- Ca1 F12 Mn3 Tl4 (space group Im-3m): r²SCAN+U thallium electric field gradient (V_zz) 1.57 ×10²¹ V/m², (V_xx − V_yy)/V_zz at the Tl site 0.00, calcium electric field gradient (V_zz) 0.00 ×10²¹ V/m², manganese electric field gradient (V_zz) -2.01 ×10²¹ V/m², (V_xx − V_yy)/V_zz at the Mn site 0.00, size of the Mn NMR quadrupolar coupling C_Q 16.0 MHz
- As1 O4 Tl1 (space group Cmcm): r2SCAN thallium electric field gradient (V_zz) -24.3 ×10²¹ V/m², (V_xx − V_yy)/V_zz at the Tl site 0.48, arsenic electric field gradient (V_zz) -3.09 ×10²¹ V/m², (V_xx − V_yy)/V_zz at the As site 0.26, size of the As NMR quadrupolar coupling C_Q 23.3 MHz, maximum arsenic nuclear quadrupole resonance (NQR) frequency 11.8 MHz
- C12H19NO6 (space group P21): r²SCAN+rVV10 nitrogen electric field gradient (V_zz) -10.2 ×10²¹ V/m², (V_xx − V_yy)/V_zz at the N site 0.27, size of the N NMR quadrupolar coupling C_Q 5.06 MHz, maximum nitrogen nuclear quadrupole resonance (NQR) frequency 4.14 MHz
- Cd1 F4 K1 Rb1 (space group I4mm): r2SCAN rubidium electric field gradient (V_zz) -3.78 ×10²¹ V/m², (V_xx − V_yy)/V_zz at the Rb site 0.00, size of the Rb NMR quadrupolar coupling C_Q 12.2 MHz, maximum rubidium nuclear quadrupole resonance (NQR) frequency 6.11 MHz, potassium electric field gradient (V_zz) -1.31 ×10²¹ V/m², (V_xx − V_yy)/V_zz at the K site 0.00